Calculated properties

We ran r2SCAN on SbVO4 (Pbcn) and found that its average volume per atom is 13.3 Å^3/atom. When Cl incorporated on the S sublattice (Cl_{S}) in VCuK2S4 (Fddd) (1 of 16 replaced) is calculated with PET-OMat-S (machine-learned potential), the energy of substitution is -0.53 eV. When Mn incorporated on the Nb sublattice (Mn_{Nb}) in AlV3Nb2 (P63/mmc) (1 of 12 replaced) is calculated with r2SCAN, the energy of substitution is 0.81 eV. We ran r2SCAN+rVV10 on a neutral O interstitial defect (O_{i}) in Mn3Rb2S4 (Ibam) (36-atom simulation cell) (remark: not the ground state) and found that its total spin moment ms of the cell is 60 Bohr magnetons and its maximum local spin moment is 4.411 Bohr magnetons. When the (110) surface plane of Mo4V5 (I4/mmm) (thickness t = 19.3 Å) is calculated with r2SCAN+D3(BJ)-ATM, the E_surf is 3.14 J m-2. When Nb incorporated on the Pt sublattice (Nb_{Pt}) (site 4 of 5) in ordered PtS0.8Se1.2 (P3m1) (Nb doping level: 20%) is calculated with optB88-vdW, the theoretical ε(lowest unoccupied) − ε(highest occupied) is 0.000 eV. We ran HSE06 on GeSiO4 (Pmmm) and found that its theoretical largest spacing between adjacent energy levels near the Fermi level is 5.181 eV and its theoretical ε(lowest unoccupied) − ε(highest occupied) is 5.181 eV. When CuMn2Ge (P4/mmm) is calculated with r2SCAN, the DOS near EF (about ±0.4 eV) is 0.651 states/eV per atom, the spin polarisation of the electronic states near the Fermi level is -32.66 % and the maximum local spin moment is 3.341 Bohr magnetons. When a (110) film of Sc2NiGa (about 9 Å thick (on the ordered crystal's own axes)) is calculated with vdW-DF-cx, the E_vac − EF is 3.81 eV. When Si incorporated on the C sublattice (Si_{C}) (site 1 of 2) in Ti5C3P2 (R-3m) (1 of 12 replaced) is calculated with r2SCAN+D3(BJ)-ATM, the energy of substitution is 2.92 eV. When neutral antisite Pt on the Pd sublattice (Pt_{Pd}) (site 1 of 3) in Pd5Pt3 (R-3m) (32-atom simulation cell) is calculated with HLE17, the DOS near EF (about ±0.4 eV) is 1.607 states/eV per atom. When the (110) surface plane of Zn2ZrMg (Fm-3m) (thickness t = 6.9 Å) is calculated with HSEsol, the E_vac − EF is 4.52 eV. We ran PBEsol on a film, in (11-20) orientation, of Gd2O3 (gadolinium(III) oxide) (≈7-Å-thick layer) and found that its maximum local spin moment is 6.826 Bohr magnetons. We ran r2SCAN on Sc incorporated on the In sublattice (Sc_{In}) (site 1 of 2) in ordered In0.5Al0.5N (Pmm2) (1 of 12 replaced) and found that its a-axis lattice constant is 3.283 Å, its lattice constant b is 10.16 Å, its lattice parameter c is 4.580 Å, its avg. dopant–NN distance (4 neighbors) is 2.078 Å and its relative change in volume per atom is -0.411 %. When Bi10NbTiLa6 (P-31m) is calculated with vdW-DF2 (remark: doubtful: it includes the strain energy of another functional's geometry), the ΔEf is -0.59 eV per atom. We ran LDA on LaScVAsO8 (I-4m2) and found that its electron effective mass m* is 1.78 mₑ.